Au4InBiSb2 in I4/mmm
functional: r2SCAN meta-GGA
unscreened plasma energy of free electrons: 7.98 eV
least unscreened plasma energy over polarisations: 7.48 eV
lowest plasmon: 9.76 eV
plasmonic quality −ε1/ε2 at 633 nm: 1.2
sunlight absorbed by an opaque piece: 16 %
daylight through a 10 nm film: 15 %

Tl2AgCuCl5 in Cmc2_1
functional: r2SCAN meta-GGA
mean spins with what they induce (Cu): 0.60 μB

CeAuO in P4/nmm
functional: r2SCAN meta-GGA
volume: 19.4 Å³ per atom

Sr3GaTi2O9 in P-3m1
functional: HSE06 hybrid DFT
theoretical band gap: 0.00 eV

CuAlF5 in Immm
functional: r²SCAN shifted to the HSE06 gap
refractive index at long wavelengths: 1.42
electronic permittivity: 2.01
refractive index at 589 nm: 1.43
birefringence at long wavelengths: 0.029
birefringence at 589 nm: 0.030
Abbe number: 91

CeGdZn2As2O2 in P4mm
functional: r2SCAN meta-GGA
mean Bader basin volume (Ce): 18.8 Å³
mean Bader basin volume (Gd): 16.2 Å³
mean Bader basin volume (Zn): 14.0 Å³
mean Bader basin volume (As): 27.9 Å³
mean Bader basin volume (O): 12.9 Å³

Tl4CeS4 in C2/m
functional: r²SCAN+rVV10 shifted to the HSE06 gap
theoretical onset above band gap: 0.50 eV
onset of direct absorption at 10 per μm: 2.48 eV
direct absorption at 589 nm: 2.8 per μm
efficiency of an ideal solar cell 0.5 μm thick by direct absorption: 17.9 %

AgIn2Ga in Amm2
functional: r2SCAN meta-GGA
bulk modulus: 52 GPa

Hf2Rh3In2 in R-3m
functional: r2SCAN meta-GGA
absorption of a small sphere in water (400 to 700 nm): 13 μm²/μm³
absorption of a small sphere in water (700 to 1350 nm): 6.0 μm²/μm³

Ga4Sb2O9 in Pbam
functional: r2SCAN meta-GGA
nearest neighbours (Ga–O): 1.79 Å
nearest neighbours (Sb–O): 2.01 Å

MgAgAu2Al2 in P-3m1
functional: r2SCAN meta-GGA
nearest neighbours (Au–Al): 2.61 Å
nearest neighbours (Ag–Al): 2.88 Å
nearest neighbours (Mg–Ag): 2.88 Å

MnAlSi in Pnma
functional: r2SCAN meta-GGA
shear modulus: 155 GPa
Young's modulus: 365 GPa
Poisson ratio: 0.18
density: 5.14 g/cm³
hydrostatic bulk modulus: 191 GPa
universal anisotropy index: 0.50